First-principles data

r2SCAN gives the (310) surface of La2MgPd2 (P4/mbm) a vacuum work function of 3.13 eV.

r2SCAN+U gives DyFeO3 (Pnma) (remark: 4f moments left out) a net magnetization of 0.00 Bohr magnetons per atom.